Simulation summary

| Crystal | Symmetry | Method | Result |
|---|---|---|---|
| tetragonal CsPt3CdIn4 | P-4m2 | r2SCAN+rVV10 | heat of formation -0.45 eV per atom |
| trigonal MgGa2O4 | P-3m1 | r2SCAN+rVV10 | total magnetic moment per atom 0.00 Bohr magnetons per atom |
| Ge11MoTe8Se4 | P3m1 | r2SCAN+rVV10 | volume per atom 25.1 Å³/atom |
| triclinic In5Os(BO3)6 | P-1 | r2SCAN | shear modulus of elasticity 78 GPa; elastic modulus 204 GPa |